[DFT-r2SCAN] β-Sr2GeN2: reflectivity (450 nm) = 25 %, reflectivity (550 nm) = 20 %, reflectivity (633 nm) = 19 %, reflectivity (650 nm) = 19 %
[DFT-r2SCAN] Ni4RhAl5 [P4/mmm]: reflectivity (450 nm) = 43 %, reflectivity (550 nm) = 36 %, reflectivity (633 nm) = 42 %, reflectivity (650 nm) = 46 %
[DFT-r2SCAN] TiMnCu4Al2 [P4/mmm]: reflectivity (450 nm) = 48 %, reflectivity (550 nm) = 45 %, reflectivity (633 nm) = 47 %, reflectivity (650 nm) = 48 %
[DFT-r2SCAN] PtIrCa2Ge4 [Amm2]: reflectivity (450 nm) = 42 %, reflectivity (550 nm) = 43 %, reflectivity (633 nm) = 44 %, reflectivity (650 nm) = 44 %
[DFT-r2SCAN] AlIn3Sr2 [P3m1]: reflectivity (450 nm) = 61 %, reflectivity (550 nm) = 68 %, reflectivity (633 nm) = 70 %, reflectivity (650 nm) = 70 %
[DFT-r2SCAN] Sc3HfPt4 [Pmmm]: reflectivity (450 nm) = 13 %, reflectivity (550 nm) = 52 %, reflectivity (633 nm) = 62 %, reflectivity (650 nm) = 63 %
[DFT-r2SCAN] InAg6Ca2 [P-3m1]: reflectivity (450 nm) = 78 %, reflectivity (550 nm) = 79 %, reflectivity (633 nm) = 79 %, reflectivity (650 nm) = 79 %
[r2SCAN+rVV10] Bi3La4Ba2N2 [I4/mmm]: reflectivity (450 nm) = 40 %, reflectivity (550 nm) = 34 %, reflectivity (633 nm) = 31 %, reflectivity (650 nm) = 31 %
[DFT-r2SCAN] Pd8GaAl2 [C2/m]: reflectivity (450 nm) = 53 %, reflectivity (550 nm) = 58 %, reflectivity (633 nm) = 60 %, reflectivity (650 nm) = 60 %
[DFT-r2SCAN] PtNiZr2 [Amm2]: reflectivity (450 nm) = 50 %, reflectivity (550 nm) = 52 %, reflectivity (633 nm) = 53 %, reflectivity (650 nm) = 53 %
[DFT-r2SCAN] Cu2ScLa2 [P4/mbm]: reflectivity (450 nm) = 45 %, reflectivity (550 nm) = 47 %, reflectivity (633 nm) = 61 %, reflectivity (650 nm) = 63 %
[DFT-r2SCAN] AlZr2Si [Amm2]: reflectivity (450 nm) = 47 %, reflectivity (550 nm) = 47 %, reflectivity (633 nm) = 46 %, reflectivity (650 nm) = 46 %
[DFT-r2SCAN] InZnCoLa2 [P4/mmm]: reflectivity (450 nm) = 53 %, reflectivity (550 nm) = 52 %, reflectivity (633 nm) = 57 %, reflectivity (650 nm) = 57 %
[DFT-r2SCAN] Mg10SrBa [Pmmm]: reflectivity (450 nm) = 73 %, reflectivity (550 nm) = 75 %, reflectivity (633 nm) = 76 %, reflectivity (650 nm) = 76 %
[DFT-r2SCAN] GaCuIrTi [F-43m]: reflectivity (450 nm) = 46 %, reflectivity (550 nm) = 51 %, reflectivity (633 nm) = 57 %, reflectivity (650 nm) = 58 %
[DFT-r2SCAN] Ir2CeSi [I41/amd]: reflectivity (450 nm) = 55 %, reflectivity (550 nm) = 55 %, reflectivity (633 nm) = 54 %, reflectivity (650 nm) = 54 %
[DFT-r2SCAN] orthorhombic copper germanium selenide [Imm2]: reflectivity (450 nm) = 29 %, reflectivity (550 nm) = 29 %, reflectivity (633 nm) = 27 %, reflectivity (650 nm) = 27 %
[DFT-r2SCAN] Ga5Pt [I4/mcm]: reflectivity (450 nm) = 69 %, reflectivity (550 nm) = 65 %, reflectivity (633 nm) = 65 %, reflectivity (650 nm) = 65 %
[DFT-r2SCAN] HfAu2Zn [Fm-3m]: reflectivity (450 nm) = 45 %, reflectivity (550 nm) = 52 %, reflectivity (633 nm) = 46 %, reflectivity (650 nm) = 51 %
[DFT-r2SCAN] SnFe7N2 [P4/mmm]: reflectivity (450 nm) = 52 %, reflectivity (550 nm) = 56 %, reflectivity (633 nm) = 55 %, reflectivity (650 nm) = 55 %
[DFT-r2SCAN] Y4MgAg3 [Pmmm]: reflectivity (450 nm) = 41 %, reflectivity (550 nm) = 47 %, reflectivity (633 nm) = 50 %, reflectivity (650 nm) = 51 %
[DFT-r2SCAN] AlV2Ti [F-43m]: reflectivity (450 nm) = 49 %, reflectivity (550 nm) = 48 %, reflectivity (633 nm) = 52 %, reflectivity (650 nm) = 54 %
[r2SCAN+rVV10] Bi2YLa [R-3m]: reflectivity (450 nm) = 41 %, reflectivity (550 nm) = 40 %, reflectivity (633 nm) = 40 %, reflectivity (650 nm) = 39 %
[DFT-r2SCAN] Sc4RhPdCu2 [R-3m]: reflectivity (450 nm) = 26 %, reflectivity (550 nm) = 36 %, reflectivity (633 nm) = 50 %, reflectivity (650 nm) = 53 %